DFT results

Calculations on rhombohedral Li3Sc2P3 (space group R-3m) with HSE yield a theoretical band gap of 0.00 eV. With r2SCAN+rVV10, we obtain for monoclinic MgGa2Te4 (space group P2_1) a volume of 32.3 Å³ per atom. Calculations on La7CoN2 (space group P-3m1) with r²SCAN (remark: the magnetic order is undecided) yield a largest atomic moment of 1.58 μB, a magnetisation of 0.00 T, a size of the spin polarisation at Fermi level of 0.0 % and a lead of parallel spins over the best other order of -1 meV per magnetic atom. With r²SCAN, we obtain for trigonal K2PtS (space group P-3m1) a density of 4.45 g/cm³ and a cohesive energy of 3.34 eV/atom.